DFT results

crystal, symmetry, functional, result
B1 cerium monotelluride, -, r2SCAN+rVV10, surface energy γ of the lowest-energy face in its most stable termination 0.63 J/m²; electron work function for the energetically most favorable surface orientation and termination 2.92 eV
ZnBeO2, Pna21, r2SCAN+rVV10, bulk modulus B 187 GPa